Calculated properties

crystal & space group & theory & remark & heat of formation [eV atom⁻¹] \\
\hline
Zn$_{2}$BeMgS$_{4}$ & P3m1 & SevenNet-0 (machine-learned potential) & - & -0.97 \\
BaKSeCl & P4/mmm & DFT-PBEsol & - & -1.98 \\
Ca$_{8}$N$_{4}$Se & F$\bar{4}$3m & PBEsol+D3(BJ) & doubtful: it includes the strain energy of another functional's geometry & -1.05 \\
MgSr$_{2}$O$_{2}$ClBr & I4mm & PBEsol+D3 & - & -2.89 \\
Al2GaSb3 & R3 & TPSS & - & -0.12 \\
Al$_{2}$Ga$_{2}$In$_{3}$P$_{7}$ & R3m & PET-OMat-S (machine-learned potential) & - & -0.37 \\
Ti$_{2}$WTaC$_{4}$ & Pmm2 & rev-vdW-DF2 & - & -0.19 \\
K$_{2}$FCl & R$\bar{3}$m & DFT-r2SCAN & - & -2.54 \\
PtLaGe$_{3}$ & I4mm & DFT-PBEsol & - & -0.81 \\
Al$_{2}$CuRu & Cmme & MS0 & - & -0.56 \\
AlGa$_{4}$InSb$_{6}$ & P3m1 & DFT-r2SCAN & - & -0.23 \\
Li2MgI4 & C2/m & DFT-PBEsol & - & -1.29 \\
SrLaAg2As2 & P-3m1 & DFT-HSE06 & - & -0.90 \\
V$_{2}$H (divanadium hydride) & C222 & RPA@r²SCAN & - & -0.15 \\
SnIn$_{2}$HgI$_{4}$ & C2/m & DFT-r2SCAN & - & -0.57 \\
Sn$_{2}$ZrO$_{6}$ & P$\bar{3}$1m & DFT-PBEsol & - & -2.24 \\
ZnHg$_{2}$CdS$_{3}$Se & Pm & DFT-PBEsol & - & -0.43 \\
In$_{5}$PSb$_{4}$ & R3m & BLYP & - & -0.21 \\
Au$_{2}$ZrYGe$_{2}$ & P3m1 & MACE-MPA-0 (machine-learned potential) & - & -0.65 \\
CuLiFrPo$_{2}$ & I$\bar{4}$m2 & DFT-r2SCAN & - & -0.60 \\
ScBiO4 & P2/c & DFT-r2SCAN & - & -2.14 \\
TaCsTeO$_{6}$ & P312 & r²SCAN+rVV10 & - & -2.10 \\
WHfTaC3 & Imm2 & MS-B86bl & - & -0.45 \\
MgCdS2 & I41/amd & DFT-HSE06 & doubtful: it includes the strain energy of another functional's geometry & -1.07 \\
GaSbO4 & F-43m & WC & - & -1.01 \\
Au$_{2}$LaSrP$_{2}$ & P$\bar{3}$m1 & DFT-r2SCAN & - & -1.10 \\
LiLaCoAl2 & P4/mmm & SevenNet-l3i5 (machine-learned potential) & - & -0.25 \\
Au4Zn & I4/mmm & PET-OMat-S (machine-learned potential) & - & -0.11 \\
Al$_{3}$AuRu$_{2}$ & Cmmm & vdW-DF-C09 & - & -0.60 \\
TiLiNO & Pmmn & DFT-PBEsol & - & -2.15 \\
Al$_{2}$GaMn & I4/mmm & DFT-r2SCAN & - & -0.17 \\
Mg$_{6}$CdS$_{7}$ & R3m & SevenNet-0 (machine-learned potential) & - & -1.30 \\